Simulation summary

When a two-dimensional crystal of CdClI in P2<sub>1</sub>/m (3 monolayers) is calculated with HISS, the ionization energy is 7.4 eV.
When the (100) surface plane of K<sub>2</sub>PtH<sub>4</sub> in P4<sub>2</sub>/mnm (13.9-Å-thick slab) is calculated with MS2, the CBM depth below vacuum is 1.6 eV.
When the (100) surface plane of CaAuCuGe<sub>2</sub> in I-4m2 (10.6-Å-thick slab) is calculated with r²SCAN+SOC (remark: doubtful: it includes the strain energy of another functional's geometry), the surface energy is 1.0 J/m^2.
We ran BEEF-vdW on GeSi<sub>5</sub> in P2<sub>1</sub>/m (remark: doubtful: it includes the strain energy of another functional's geometry) and found that its formation energy per atom is 0.0 eV/atom.
When a neutral H interstitial in CsFeF3 in Pm-3m (35-atom cell) is calculated with r2SCAN meta-GGA, the spin polarization near the Fermi level is -100 %, the net spin magnetic moment per cell is 29 μ_B and the largest local magnetic moment (spin contribution) is 3.590 μ_B.
We ran PET-OMAD-S (machine-learned potential) on the (100) surface plane of BaZn<sub>2</sub>AsSb in P4/nmm (9.7-Å-thick slab) and found that its surface energy is 0.5 J/m^2.
We ran SevenNet-l3i5 (machine-learned potential) on a neutral N interstitial in GaAl2N3 in P4/nmm (48-atom cell, from the pure elements) and found that its defect formation energy is 2.7 eV.
When the (100) surface of BaMgO2 in P4/nmm (5.9 Å film) is calculated with HISS, the CBM depth below vacuum is 1.1 eV.
When a neutral cesium vacancy defect in Cs<sub>2</sub>FeNiC<sub>6</sub>N<sub>6</sub> in Fm-3m (32-site supercell) is calculated with PBEsol+U, the net spin magnetic moment per cell is 5.001 μ_B and the largest local magnetic moment (spin contribution) is 1.815 μ_B.
When the (010) surface plane of Fr<sub>4</sub>RbBr<sub>5</sub> in Immm (10.9-Å-thick slab) is calculated with HISS, the ionization energy is 6.8 eV.
We ran HSE06 hybrid DFT on CoCu<sub>2</sub>Al in C2/m and found that its DOS within ~0.2 eV of E<sub>F</sub> is 0.267 states/eV per atom, its spin polarization near the Fermi level is -15.15 % and its largest local magnetic moment (spin contribution) is 1.854 μ_B.
When the (101) surface of TiRu5Si4 in P4/mmm (11.5 Å film) is calculated with r²SCAN+D3(BJ)-ATM, the DOS within ~0.2 eV of E<sub>F</sub> is 0.370 states/eV per atom.
When the (10-10) surface plane of PtAs in P6<sub>3</sub>/mmc (13.4-Å-thick slab) is calculated with r2SCAN meta-GGA, the surface energy is 0.6 J/m^2.
When PtNi<sub>2</sub> in Cmcm is calculated with optB88-vdW, the net spin moment is 0.6 μB per atom.
When a neutral zirconium antisite on the aluminum site in ZrCr<sub>2</sub>Al<sub>4</sub> in I4/mmm (28-site supercell) is calculated with HSE06 hybrid DFT, the DOS within ~0.4 eV of E<sub>F</sub> is 0.429 states/eV per atom.
We ran HSE06 hybrid DFT on a neutral calcium vacancy defect in CaAlB<sub>3</sub>O<sub>7</sub> in Cmme (48-atom cell, chemical potentials of the pure elements) (remark: doubtful: it includes the strain energy of another functional's geometry) and found that its defect formation energy is 12.0 eV.
We ran r²SCAN+D4 on CsHgFCl<sub>2</sub> in P2<sub>1</sub>/m and found that its theoretical width of the largest electronic gap close to E<sub>F</sub> is 2.987 eV and its theoretical HOMO-LUMO gap is 2.987 eV.
We ran r2SCAN meta-GGA on the (111) surface plane of L12 YTl<sub>3</sub> (10.8-Å-thick slab) (remark: doubtful) and found that its DOS within ~0.2 eV of E<sub>F</sub> is 0.601 states/eV per atom.
When a bromine dopant on a chlorine site (site 2 of 2) in Rb<sub>2</sub>NiCl<sub>5</sub> in I4mm (1/20 substitution) is calculated with PBEsol+DMFT, the largest persistent d-electron local moment in the paramagnet is 1.044 μ_B and the max. instantaneous d moment is 1.394 μ_B.
When Zr<sub>3</sub>PdAu<sub>2</sub>Zn<sub>3</sub> in P-62m is calculated with optB88-vdW (remark: doubtful: it includes the strain energy of another functional's geometry), the formation energy per atom is -0.5 eV/atom.
When Zn substituting for Si in HfFeNiSi2 in I-4m2 (1 in 10) is calculated with SG4, the DOS within ~0.4 eV of E<sub>F</sub> is 0.615 states/eV per atom.
We ran r2SCAN meta-GGA on the (11-20) surface plane of Ir<sub>3</sub>Co<sub>4</sub> in R-3m (3.9-Å-thick slab) and found that its surface energy is 2.6 J/m^2.
When a tellurium dopant on a bromine site (next to 2 Ca and 1 Mn) in a sheet of Ca<sub>2</sub>MnBr<sub>6</sub> (1/18 substitution) is calculated with r2SCAN meta-GGA, the net spin magnetic moment per cell is 14 μ_B and the largest local magnetic moment (spin contribution) is 4.622 μ_B.
When an aluminum dopant on a gallium site in In<sub>5</sub>Ga<sub>3</sub>As<sub>8</sub> in R3 (1/6 substitution) is calculated with r2SCAN meta-GGA, the substitution energy E<sub>sub</sub> is -0.3 eV.